Formula & Space group & Method & Remark & Result \\
\hline
wurtzite BN & - & r2SCAN & - & largest normal-mode wavenumber at the simulation cell's Brillouin-zone center 1143 cm-1 \\
Ag₃LiGe₂O₆ & P2₁ & r2SCAN & - & largest normal-mode wavenumber at the simulation cell's Brillouin-zone center 815.6 cm-1 \\
Ni₃Ru₂ & C2/m & r2SCAN & doubtful & largest normal-mode wavenumber at the simulation cell's Brillouin-zone center 279.0 cm-1 \\
IrKRbCsBr₆ & F-43m & PBE0-1/3 & - & largest normal-mode wavenumber at the simulation cell's Brillouin-zone center 226.9 cm-1 \\
AuPd₂Mg & C2/m & PET-OMAD-S (machine-learned potential) & - & largest normal-mode wavenumber at the simulation cell's Brillouin-zone center 252.6 cm-1 \\
chalcopyrite-ordered Ga₂AsSb & - & r2SCAN & - & largest normal-mode wavenumber at the simulation cell's Brillouin-zone center 253.7 cm-1 \\
InBr3 & C2/m & optB88-vdW & - & largest normal-mode wavenumber at the simulation cell's Brillouin-zone center 199.2 cm-1 \\
Ga₂Pd₂NbZr & Pm & PET-OMat-S (machine-learned potential) & - & largest normal-mode wavenumber at the simulation cell's Brillouin-zone center 235.8 cm-1; enthalpy of mixing ΔH_mix from the I4mm end members NbPdGa and ZrPdGa 0.233 meV per atom \\
WSrBa₂O₆ & C2/m & PBEsol & - & largest normal-mode wavenumber at the simulation cell's Brillouin-zone center 797.0 cm-1 \\
OsLaSi₃ & Fmm2 & PET-OMAD-S (machine-learned potential) & - & largest normal-mode wavenumber at the simulation cell's Brillouin-zone center 415.6 cm-1 \\
Ga₂In₂P₂SbAs & P2 & HSE06 & - & largest normal-mode wavenumber at the simulation cell's Brillouin-zone center 317.0 cm-1; enthalpy of mixing ΔH_mix from the P2221 end members InGaPAs and InGaPSb 10.16 meV per atom \\
V₃TaO₁₀ & P1 & r2SCAN & - & largest normal-mode wavenumber at the simulation cell's Brillouin-zone center 989.5 cm-1; enthalpy of mixing ΔH_mix from the C2/c end members Ta₂O₅ and V₂O₅ 6.796 meV per atom \\